We ran DFT (r2SCAN) on orthorhombic In₉Ni₄Tb₁₁ in Cmmm and found that its ⟨V_Bader⟩(Tb) is 19.2 Å3, its ⟨V_Bader⟩(Ni) is 20.7 Å3 and its ⟨V_Bader⟩(In) is 30.4 Å3.

When monoclinic Ir₄Rh₂Fe₃ in C2/m is calculated with DFT (r2SCAN), the ⟨V_Bader⟩(Fe) is 9.7 Å3, the ⟨V_Bader⟩(Rh) is 14.0 Å3 and the ⟨V_Bader⟩(Ir) is 16.1 Å3.

We ran DFT (r2SCAN) on monoclinic HoLaS₃ in P2₁/m and found that its ⟨V_Bader⟩(La) is 20.5 Å3, its ⟨V_Bader⟩(Ho) is 15.2 Å3 and its ⟨V_Bader⟩(S) is 27.6 Å3.

We ran DFT (r2SCAN) on tetragonal BiPd₆Nb in P4/mmm and found that its ⟨V_Bader⟩(Nb) is 12.7 Å3, its ⟨V_Bader⟩(Pd) is 16.4 Å3 and its ⟨V_Bader⟩(Bi) is 19.8 Å3.

When triclinic C₃₀H₁₄F₁₀ in P-1 is calculated with r2SCAN+rVV10, the ⟨V_Bader⟩(C) is 9.7 Å3, the ⟨V_Bader⟩(H) is 6.3 Å3 and the ⟨V_Bader⟩(F) is 15.3 Å3.

When orthorhombic GeSeBr₂ in Pnna is calculated with r2SCAN+rVV10, the ⟨V_Bader⟩(Ge) is 14.5 Å3, the ⟨V_Bader⟩(Se) is 33.3 Å3 and the ⟨V_Bader⟩(Br) is 38.8 Å3.

We ran DFT (r2SCAN) on Mg2Ga7Al2 in P-1 and found that its ⟨V_Bader⟩(Mg) is 8.2 Å3, its ⟨V_Bader⟩(Ga) is 23.7 Å3 and its ⟨V_Bader⟩(Al) is 13.4 Å3.

We ran r2SCAN+rVV10 on tetragonal AuKI₂Br in I4/mmm and found that its ⟨V_Bader⟩(K) is 26.9 Å3, its ⟨V_Bader⟩(Au) is 21.9 Å3, its ⟨V_Bader⟩(I) is 47.5 Å3 and its ⟨V_Bader⟩(Br) is 39.6 Å3.

We ran DFT (r2SCAN) on orthorhombic Rh₄Mg₄Ca₃ in Immm and found that its ⟨V_Bader⟩(Ca) is 14.3 Å3, its ⟨V_Bader⟩(Mg) is 7.3 Å3 and its ⟨V_Bader⟩(Rh) is 38.1 Å3.

When rhombohedral In₂BaAs₂O₇ in R32 is calculated with DFT (r2SCAN), the ⟨V_Bader⟩(Ba) is 26.9 Å3, the ⟨V_Bader⟩(In) is 15.6 Å3, the ⟨V_Bader⟩(As) is 21.7 Å3 and the ⟨V_Bader⟩(O) is 18.5 Å3.

When rhombohedral AgCu₂MgSc₄ in R-3m is calculated with DFT (r2SCAN), the ⟨V_Bader⟩(Sc) is 13.0 Å3, the ⟨V_Bader⟩(Mg) is 9.9 Å3, the ⟨V_Bader⟩(Cu) is 31.1 Å3 and the ⟨V_Bader⟩(Ag) is 28.8 Å3.

When Gd3YAu4 in Pmm2 is calculated with DFT (r2SCAN), the ⟨V_Bader⟩(Gd) is 18.6 Å3, the ⟨V_Bader⟩(Y) is 16.3 Å3 and the ⟨V_Bader⟩(Au) is 30.7 Å3.

When monoclinic In₂Zn₂Mg₃ in C2/m is calculated with DFT (r2SCAN), the ⟨V_Bader⟩(Mg) is 8.0 Å3, the ⟨V_Bader⟩(Zn) is 26.0 Å3 and the ⟨V_Bader⟩(In) is 34.8 Å3.

We ran DFT (r2SCAN) on tetragonal Pt₅Pd₄Mn₄ in I4/m and found that its ⟨V_Bader⟩(Mn) is 10.3 Å3, its ⟨V_Bader⟩(Pd) is 15.9 Å3 and its ⟨V_Bader⟩(Pt) is 17.8 Å3.

When SrFeF6 in R-3m is calculated with r2SCAN+U, the ⟨V_Bader⟩(Sr) is 16.2 Å3, the ⟨V_Bader⟩(Fe) is 6.4 Å3 and the ⟨V_Bader⟩(F) is 13.0 Å3.

When cubic AlTlRb₂F₆ in Fm-3m is calculated with DFT (r2SCAN), the ⟨V_Bader⟩(Rb) is 26.7 Å3, the ⟨V_Bader⟩(Tl) is 26.1 Å3, the ⟨V_Bader⟩(Al) is 3.0 Å3 and the ⟨V_Bader⟩(F) is 15.4 Å3.